r2SCAN predicts that YNbN2 (#194) (remark: may be too low, without LO-TO splitting) has a max. phonon frequency of 672 cm-1.